r²SCAN+rVV10 predicts that Na3TaSe4 (Pmn21, orthorhombic) has an E_form of -1.1 eV atom⁻¹.